Computed values

Sr4PbO6 in R-3c | DFT (r2SCAN) | bulk elastic modulus 89 GPa
LiMn2F7 in C2/c, monoclinic | r2SCAN+U | average volume per atom 11.4 Å³/atom